Simulation summary

silicon dangling bond with two O back-bonds and one Si back-bond near the SiO2/Si(111) interface, 1.4 Å into the amorphous SiO2 from interface 1, total charge 0, reaction: Si-H + HF → Si-F + H2 by RPBE (remark: one path at one site in one model; the products have a lower arrangement; not checked against measurements) → relative energy of the final state (zero = neutral passivated site alone + HF gas) -0.46 eV
amorphous In-Ga-Zn oxide (In:Ga:Zn = 2:1:2), In atom (neighbours O at 2.08, 2.26, 2.27, 2.28 and 2.31 Å; H at 1.83 Å; nearest metal Ga at 3.22 Å; 1.83 Å from the defect) at interstitial H (charge -1; as H on metal; nearest metals In at 1.8 Å, In at 2.2 Å, Ga at 2.7 Å, Zn at 2.8 Å and Ga at 2.9 Å) by HSE06 on r2SCAN geometries (remark: such values missed their lab check, which had only other elements; a learned potential made the glass; usually not the lowest form at this charge) → nuclear quadrupole interaction constant C_Q(¹¹⁵In) -214 MHz, EFG asymmetry parameter η 0.78
hexagonal boron nitride, C_N-O_N complex, at the measured lattice, charge 0, atom: B with 1 C at 1.43 Å, 1 N at 1.43 Å and 1 O at 1.54 Å, 1.4 Å from the defect by HSE06 ΔSCF on r2SCAN geometries (remark: such values missed their lab check, which had only other elements) → B 1s XPS chemical shift relative to the defect-free host -0.65 eV
bare (110) surface of RuAl, ordered monolayer of the amine C18H39N (R-NH2 → RNH2*, R = octadecyl), 3.19 molecules per nm², 2 per cell by r2SCAN+rVV10 on rev-vdW-DF2 geometries (remark: not checked against measurements; r2SCAN+rVV10's magnetism here may be an artefact) → per-molecule reaction energy ΔE_r (from the uncoated surface and gaseous reactant, ΔE_r < 0 favorable) -2.76 eV, bare-surface work function Φ_0 4.82 eV